Calculated properties

## Si(nPr)Cl3 adsorbed on 4H-SiC(0001), with one OH on each top Si atom, adsorbed as the whole molecule, 1.02 per square nanometre
r2SCAN+rVV10 results
remark: an idealized termination
net charge of the adsorbed species by Bader partitioning: 0.02 e
ΔE$_{vac}$ on adsorption: 0.19 eV

## HNMe2 adsorbed on Ru(0001), with a quarter layer of O in hcp hollows (2×2), adsorbed as the whole molecule, 0.99 per square nanometre
r2SCAN+rVV10 results
net charge of the adsorbed species by Bader partitioning: 0.15 e
Δφ upon adsorption: -1.04 eV